First-principles data

| Formula | Space group | System | Functional | Bulk modulus [GPa] |
|---|---|---|---|---|
| Ni7Si | P-6m2, no. 187 | - | PET-OMat-S (machine-learned potential) | 207 |
| AgCuAuSn | Pmmm, no. 47 | - | PET-OMat-S (machine-learned potential) | 89 |
| SrPbZn2O2S2 | P3m1, no. 156 | - | rev-vdW-DF2 | 69 |
| Na2Zn2GeSn | P-6m2, no. 187 | with the lattice vectors of Sr2Zn2GeSn | r²SCAN | 13 |
| MgSn2Sb2 | R-3m, no. 166 | - | r²SCAN | 44 |
| palladium diphosphide | Pa-3, no. 205 | - | GGA-PBEsol | 161 |
| KAgO2 | C2/m | - | SevenNet-l3i5 (machine-learned potential) | 39 |
| Ru3Mo3Ni2 | P4mm | - | r²SCAN | 269 |
| Cs2NaSbBr6 | Fm-3m | - | BEEF-vdW | 15 |
| TaPt2Al5 | I4/mmm | on the lattice of TaNi2Al5 | GGA-PBEsol | 236 |
| Cs2PdH6 | Fm-3m | - | DFT-LDA | 16 |
| Cd3Cu3TeS3Se2 | Cm, no. 8 | - | SevenNet-l3i5 (machine-learned potential) | 54 |
| NbIr2 | P6/mmm, no. 191 | - | MACE-MPA-0 (machine-learned potential) | 281 |
| ordered W0.5Mo0.5Ru | P4/mmm, no. 123 | - | GGA-PBEsol | 319 |
| Y2NiPdSi | Imm2, no. 44 | - | PET-OMat-S (machine-learned potential) | 101 |
| AgInAl5 | P4/mmm | - | GGA-PBEsol | 69 |